Calculated properties

CeZnGeO [P4/nmm]
functional: DFT-r2SCAN
reflectance at a wavelength of 450 nm: 22 %
reflectance at a wavelength of 550 nm: 44 %
reflectance at a wavelength of 633 nm: 55 %
reflectance at a wavelength of 650 nm: 56 %

Ag9In2Sn [P4/mmm]
functional: DFT-r2SCAN
reflectance at a wavelength of 450 nm: 62 %
reflectance at a wavelength of 550 nm: 80 %
reflectance at a wavelength of 633 nm: 88 %
reflectance at a wavelength of 650 nm: 89 %

CsCl-type LuRh
functional: DFT-r2SCAN
reflectance at a wavelength of 450 nm: 23 %
reflectance at a wavelength of 550 nm: 54 %
reflectance at a wavelength of 633 nm: 58 %
reflectance at a wavelength of 650 nm: 60 %

HfNb4In [Cmmm]
functional: DFT-r2SCAN
reflectance at a wavelength of 450 nm: 48 %
reflectance at a wavelength of 550 nm: 57 %
reflectance at a wavelength of 633 nm: 60 %
reflectance at a wavelength of 650 nm: 60 %

LaZrSn [I4/mmm]
functional: DFT-r2SCAN
reflectance at a wavelength of 450 nm: 43 %
reflectance at a wavelength of 550 nm: 44 %
reflectance at a wavelength of 633 nm: 48 %
reflectance at a wavelength of 650 nm: 49 %

Sr2Ag4Zn3Al [P-4m2]
functional: DFT-r2SCAN
reflectance at a wavelength of 450 nm: 74 %
reflectance at a wavelength of 550 nm: 80 %
reflectance at a wavelength of 633 nm: 80 %
reflectance at a wavelength of 650 nm: 80 %

V2Ir9Pt [P4/mmm]
functional: DFT-r2SCAN
reflectance at a wavelength of 450 nm: 72 %
reflectance at a wavelength of 550 nm: 70 %
reflectance at a wavelength of 633 nm: 71 %
reflectance at a wavelength of 650 nm: 72 %

Ta5Ru6In [P2/m]
functional: DFT-r2SCAN
reflectance at a wavelength of 450 nm: 55 %
reflectance at a wavelength of 550 nm: 54 %
reflectance at a wavelength of 633 nm: 52 %
reflectance at a wavelength of 650 nm: 52 %